DFT results

- lone Mo adatom on the Sb-alloyed Co(0001) surface, with Sb in 25% of top-layer sites: RPBE (remark: the added element's arrangement is assumed) distance to the nearest Co atom (at the easiest hop's saddle) 2.14 Å, height above the clean surface's outermost atom (at the easiest hop's saddle) 0.78 Å, Bader charge (at the easiest hop's saddle) 0.37 e, magnitude of its Hirshfeld spin moment (at the easiest hop's saddle) 0.82 μB